Calculated properties

Calculations on CaPt2AuO6 (Cmmm) with r2SCAN yield a total magnetic moment per atom of 0.00 Bohr magnetons per atom.

With r2SCAN, we obtain for Li$_2$ThAs$_2$ (P$\bar{3}$m1) a total magnetic moment per atom of 0.00 Bohr magnetons per atom.

With r²SCAN+rVV10, we obtain for In$_4$Ge$_4$Si$_4$AsP$_3$ (Cm) a total magnetic moment per atom of 0.00 Bohr magnetons per atom.

Calculations on K$_2$SeS$_4$ (C2/c) with r2SCAN yield a total magnetic moment per atom of 0.00 Bohr magnetons per atom.

With r2SCAN, we obtain for LiBaInTe2 (R3m) a total magnetic moment per atom of 0.00 Bohr magnetons per atom.

Calculations on RaTaO$_3$ (Pm$\bar{3}$m) with r2SCAN yield a total magnetic moment per atom of 0.00 Bohr magnetons per atom.

Calculations on Na$_2$NiTiO$_4$ (C2/c) with r²SCAN+U yield a total magnetic moment per atom of 0.00 Bohr magnetons per atom.

With r2SCAN, we obtain for ThSn$_2$O$_6$ (Pca2$_1$) a total magnetic moment per atom of 0.00 Bohr magnetons per atom.